When a surface Cu atom (bonded to 8 Cu, and to O of the adsorbate; 0.1 Å above the adsorbate-free surface's top heavy atom; one of 2 alike) beside intact adsorbed acetylacetone (enol) on clean Cu(100) (coverage 0.99 per nm²) is calculated with RPBE ΔSCF on r²SCAN+rVV10 geometries (remark: its lab check passed, but had no case like this), the Cu 2p3/2 core-level binding energy relative to E<sub>F</sub> (calibrated against one experimental peak) is 932.37 eV and the Cu 2p3/2 BE shift from the substrate signal is -0.44 eV.
We ran r²SCAN ΔSCF on r²SCAN+rVV10 geometries on a surface Cu atom (bonded to O, and to Cl of the adsorbate; 0.7 Å below the adsorbate-free surface's top heavy atom) beside reacted SiHCl3 (split into Cl2HSi (on Cu and O) and Cl (on Cu)) on clean Cu<sub>2</sub>O(111) slab (coverage 0.81 per nm²) (remark: its lab check passed, but had no case like this; another termination may be more stable; the surface is metastable, as it has a lower form; includes a rearrangement of the slab; its calibration, in a metal, may not carry over; other products may be lower; less sure for a transition metal in a compound) and found that its E<sub>B</sub>(Cu 2p3/2) (adsorbate-free surface E<sub>vac</sub> = 0, calibrated to one experimental line) is 937.71 eV.